First-principles data

- hydroxylated α-quartz SiO<sub>2</sub>(10-10) with 7.6 vicinal Si–OH per nm², band of the Si-O stretch of OH bonded to Si (the higher in wavenumber of 2 such; 3 modes per cell) at the reacting site before the step O-H* + HfCl4 → O-HfCl3* + HCl, lateral cell size 1.3 nm²: GGA-PBEsol (remark: not checked against measurements; rough, from few k-points) infrared intensity (per cell, summed over both in-plane directions) 110 km/mol
- silicon (001) (clean, 2x1 reconstruction), band of the Ge-Si stretch of SiH2 bonded to C and Ge (one mode per cell) at the reacting site after the step SiH3CH3(g) → SiH2CH3* + H* (at neighbouring atoms of two dimers in one row (bare Ge and bare Ge)), lateral cell size 2.4 nm²: r2SCAN+rVV10 (remark: not checked against measurements; the product may have lower forms) infrared intensity (per cell, field normal to the surface) 0.3 km/mol